formula  space group  theory  remark  formation energy referenced to the Amm2 phases of Cs2Pb2Cl5Br and Cs2Pb2I5Br [meV/atom]
Pb2Cs2I4ClBr  Amm2, no. 38  HSE06  doubtful: it includes the strain energy of another functional's geometry  7.115
Pb2Cs2I2Cl3Br  Amm2, no. 38  r2SCAN  doubtful: the cell and its end members may not have kept one structure  6.345
Pb2Cs2I3Cl2Br  Amm2, no. 38  HSE06  doubtful: it includes the strain energy of another functional's geometry  7.835